* one B guest atom on free-standing monolayer h-BN containing a four-atom pore (one N site and its three neighbours) whose 6 rim atoms each bear one H: r²SCAN+rVV10 (remark: not checked against measurements) further energy gain over its best ordinary site (at a site where it displaces an atom of the sheet, at coarser settings) 2.14 eV